{"formula": "ZrO2", "sg": "Pca21", "case": "F on O's site, on the 4a site with 3 Zr + 1 O neighbours at a mean 2.23 Å", "xc": "DD-RSH-CAM", "distance from the F atom to its nearest neighbour, Zr (charge +1) [Å]": 2.15, "displacement of the F atom from the lattice site (charge +1) [Å]": 0.05, "distance from the F atom to its nearest neighbour, Zr (charge 0) [Å]": 2.20, "displacement of the F atom from the lattice site (charge 0) [Å]": 0.04}